Computed values

When the asymmetric 22.6° grain boundary (13 -11 3)/(7 13 -9) (Σ13) in fcc Ir is calculated with r2SCAN meta-GGA, the excess volume per area, ΔV/A is 0.31 Å and the smallest distance between two Ir atoms is 2.43 Å.
We ran r2SCAN meta-GGA on the asymmetric 70.5° tilt grain boundary about [110], (0 0 1)/(-2 2 1) in bcc Mo and found that its excess volume per area, ΔV/A is 0.15 Å and its smallest distance between two Mo atoms is 2.46 Å.
When the asymmetric 48.2° grain boundary (5 -7 1)/(-1 -1 1) (Σ15) in fluorite PtAl2 is calculated with r2SCAN meta-GGA, the excess volume per area, ΔV/A is -0.12 Å, the smallest distance between two Al atoms is 2.60 Å, the minimum Al–Pt separation is 2.44 Å and the smallest distance between two Pt atoms is 2.94 Å.
When the asymmetric 40.5° grain boundary (5 -14 3)/(-5 -13 6) (Σ23) in fcc Ag is calculated with r2SCAN meta-GGA, the excess volume per area, ΔV/A is 0.41 Å and the smallest distance between two Ag atoms is 2.62 Å.
When the asymmetric 21.8° grain boundary (1 -5 3)/(1 -17 5) (Σ21) in CsCl-type IrAl is calculated with r2SCAN meta-GGA, the excess volume per area, ΔV/A is 0.53 Å, the smallest distance between two Al atoms is 2.55 Å, the minimum Al–Ir separation is 2.41 Å and the smallest distance between two Ir atoms is 2.57 Å.
We ran r2SCAN meta-GGA on the Al-rich antiphase boundary formed on (1 0 0) between domains of CsCl-type RuAl displaced by 1/2[1 -1 1] and found that its excess volume per area (against the perfect crystal with as many atoms) is -0.10 Å, its smallest distance between two Al atoms is 2.69 Å, its minimum Al–Ru separation is 2.48 Å and its smallest distance between two Ru atoms is 2.98 Å.
When the antiphase boundary on (1 1 0) with displacement vector 1/2[1 -1 0] in L12 Al3Sc is calculated with r2SCAN meta-GGA, the excess volume per area, ΔV/A is 0.19 Å, the smallest distance between two Al atoms is 2.88 Å, the minimum Al–Sc separation is 2.84 Å and the smallest distance between two Sc atoms is 3.18 Å.
We ran r2SCAN meta-GGA on the asymmetric 60° grain boundary (3 1 -12)/(0 0 1) in D023 Al3Zr and found that its excess volume per area, ΔV/A is 0.21 Å, its smallest distance between two Al atoms is 2.57 Å, its minimum Al–Zr separation is 2.66 Å and its smallest distance between two Zr atoms is 3.23 Å.
We ran r2SCAN meta-GGA on the asymmetric 10.9° tilt grain boundary about [0001], (1 -2 1 0)/(1 -3 2 0) in hcp Ru (remark: a lower structure may exist) and found that its excess volume per area, ΔV/A is 0.19 Å and its smallest distance between two Ru atoms is 2.40 Å.
We ran r2SCAN meta-GGA on the asymmetric 29° grain boundary (3 -1 0)/(-1 1 0) in δ-Ni2Si (remark: may depend on the cell's size) and found that its excess volume per area, ΔV/A is 0.29 Å, its smallest distance between two Si atoms is 2.51 Å, its minimum Si–Ni separation is 2.18 Å and its smallest distance between two Ni atoms is 2.39 Å.
When the asymmetric 96° grain boundary (1 -13 4)/(-1 5 5) in C49 ZrSi2 is calculated with r2SCAN meta-GGA, the excess volume per area, ΔV/A is 0.11 Å, the smallest distance between two Si atoms is 2.28 Å, the minimum Si–Zr separation is 2.64 Å and the smallest distance between two Zr atoms is 3.40 Å.
We ran r2SCAN meta-GGA on the asymmetric 43.2° grain boundary (5 -8 4)/(-10 -2 1) (Σ35) in L12 Zr3Al and found that its excess volume per area, ΔV/A is 0.23 Å, its smallest distance between two Al atoms is 2.75 Å, its minimum Al–Zr separation is 2.76 Å and its smallest distance between two Zr atoms is 2.72 Å.
We ran r2SCAN meta-GGA on the a fault with a vector of about [0.56 -0.63 0.5], which began as the Al-rich antiphase boundary on (2 1 0) with displacement vector 1/2[1 -1 1] in CsCl-type NiAl (remark: it slid to another displacement vector as it relaxed) and found that its excess volume per area (against the perfect crystal with as many atoms) is 0.33 Å, its smallest distance between two Al atoms is 2.75 Å, its minimum Al–Ni separation is 2.44 Å and its smallest distance between two Ni atoms is 2.60 Å.
When the antiphase boundary on (1 0 0) with displacement vector 1/3[0 0 1] in C11b WSi2 is calculated with r2SCAN meta-GGA, the excess volume per area, ΔV/A is 0.12 Å, the smallest distance between two Si atoms is 2.54 Å, the minimum Si–W separation is 2.48 Å and the smallest distance between two W atoms is 3.00 Å.
When the 78° (1 -2 11)/(6 1 -11) asymmetric grain boundary in Os2Al3-type Ru2Al3 is calculated with r2SCAN meta-GGA, the excess volume per area, ΔV/A is 0.32 Å, the smallest distance between two Al atoms is 2.51 Å, the minimum Al–Ru separation is 2.36 Å and the smallest distance between two Ru atoms is 2.56 Å.
When the asymmetric 69° grain boundary (-7 -1 -4)/(-1 -2 3) in θ-CuAl2 is calculated with r2SCAN meta-GGA (remark: a lower structure may exist), the excess volume per area, ΔV/A is -0.02 Å, the smallest distance between two Al atoms is 2.61 Å, the minimum Al–Cu separation is 2.36 Å and the smallest distance between two Cu atoms is 2.36 Å.